| compound | case | method | remark | Arrhenius activation energy for desorption of the gaseous product at 250 °C [eV] | log10 of the prefactor of desorption of the gaseous product in s⁻¹ at 250 °C | decadic logarithm of the rate constant for release of the gaseous product from the surface in s⁻¹ at 250 °C |
|---|---|---|---|---|---|---|
| methylated amorphous SiO2 with 2.8 Si-CH3/nm² and 1.4 OH/nm² (model of SiOCH) | reaction Ru(tmm)(CO)3 → Ru(tmm)(CO)2* + CO (Ru(tmm)(CO)3 = tricarbonyl(trimethylenemethane)ruthenium) at a full inhibitor layer of butyl(dimethylamino)dimethylsilane (bound by SiMe2(nBu)(NMe2) + H* → SiC6H15* + C2H7N; 0.7 per nm²), cell footprint 1.45 nm², gas pressure set to 10 Pa | transition-state theory on r2SCAN+rVV10 | not checked against measurements; one patch of a glass that a learned potential made; the slab may have a lower form; with estimated vibrations | 0.21 | 14.0 | 12.0 |